crystal & space group & theory & result & experimental value \\
\hline
rhombohedral Li₇NpS₆ & R3 & DFT-r2SCAN & magnetisation 0.090 T & - \\
tetragonal Ti₅Co₄Al & P4/mmm & DFT-r2SCAN & magnetisation 0.39 T; spin polarisation at Fermi level 57 % & - \\
hexagonal Hf₉V₄S & P6₃/mmc & DFT-r2SCAN & magnetisation 0.008 T; spin polarisation at Fermi level -3 % & - \\
Hf4CuC2S & P-6m2 & DFT-r2SCAN & magnetisation 0.064 T; spin polarisation at Fermi level 2 % & - \\
Ni15O16 & R-3m & r²SCAN+U & magnetisation 0.16 T; spin polarisation at Fermi level 100 % & - \\
tetragonal CrRu₂Zn & P4/mmm & DFT-r2SCAN & magnetisation 0.20 T; spin polarisation at Fermi level 56 % & - \\
tetragonal Fe₈Ni & I4/mmm & DFT-r2SCAN & magnetisation 2.48 T; spin polarisation at Fermi level -38 % & - \\
monoclinic Am₅S₆ & C2/m & r²SCAN+rVV10 & magnetisation 1.37 T; spin polarisation at Fermi level 100 % & - \\
monoclinic MnNb(PO₄)₂ & P2₁/m & r²SCAN+U & magnetisation 0.31 T & - \\
V2MoRu3 & P4/mmm & DFT-r2SCAN & magnetisation 0.085 T; spin polarisation at Fermi level 34 % & - \\
orthorhombic ZnNiCoO(PO₄)₂ & Pnma & r²SCAN+U & magnetisation 0.074 T & - \\
orthorhombic CrMnRu & Imma & DFT-r2SCAN & magnetisation 0.18 T; spin polarisation at Fermi level 35 % & - \\
NiIr & R-3m & DFT-r2SCAN & magnetisation 0.59 T; spin polarisation at Fermi level -18 % & - \\
rhombohedral NpZn₃As₃ & R3̄ & DFT-r2SCAN & magnetisation 0.30 T & - \\
La2ScAs2 & P4/mbm & r²SCAN+rVV10 & magnetisation 0.055 T; spin polarisation at Fermi level 47 % & - \\
tetragonal Y₅Fe₂Au & I4/mcm & DFT-r2SCAN & magnetisation 0.12 T; spin polarisation at Fermi level -29 % & - \\
K2AgMnBr6 & P21/c & r²SCAN+U+rVV10 & magnetisation 0.16 T; spin polarisation at Fermi level 100 % & - \\
monoclinic Li₄FeW₃O₁₂ & P2 & r²SCAN+U & magnetisation 0.21 T & - \\
tetragonal Cs₃CuBr₅ & I422 & r²SCAN+U+rVV10 & magnetisation 0.034 T & - \\
YbIG (Yb₃Fe₅O₁₂) & - & r²SCAN+U & magnetisation 0.10 T & saturation magnetisation 0.15 T (garnet, 293 K) \\
tetragonal LaCo₉Ga₄ & I4/mcm & DFT-r2SCAN & magnetisation 0.84 T; spin polarisation at Fermi level -42 % & - \\
Ni3Ga & Pm-3m & DFT-r2SCAN & magnetisation 0.25 T; spin polarisation at Fermi level -59 % & Ni3Ga (Pm-3m): saturation moment per atom 0.029 μB (doped with 0.1 at.% Fe; printed per Fe atom, magnetization) \\
brannerite UTi₂O₆ & - & r²SCAN+U & magnetisation 0.21 T & - \\
VSb2Se4 & C2/m & r²SCAN+rVV10 & magnetisation 0.19 T & - \\
cubic NbSBr & F4̄3m & DFT-r2SCAN & magnetisation 0.084 T & - \\
monoclinic Ni₅Cu₂Zn₂ & C2/m & DFT-r2SCAN & magnetisation 0.12 T; spin polarisation at Fermi level -43 % & - \\
tetragonal NH₄At₂ & P4₂/nmc & r²SCAN+rVV10 & magnetisation 0.016 T; spin polarisation at Fermi level 2 % & - \\
rhombohedral Eu₄NiRe₂O₁₂ & R3m & r²SCAN+U & magnetisation 1.48 T; spin polarisation at Fermi level 100 % & - \\
trigonal Mn₂Rh₃Ge & P3̄m1 & DFT-r2SCAN & magnetisation 1.29 T; spin polarisation at Fermi level 46 % & - \\
rhombohedral CdPuF₆ & R3̄m & r²SCAN+U & magnetisation 0.28 T & - \\
monoclinic K₂CaPu₃O₁₂ & C2/m & DFT-r2SCAN & magnetisation 0.16 T & - \\
monoclinic Rb₃WI₂F₆ & C2/m & r²SCAN+U & magnetisation 0.030 T & - \\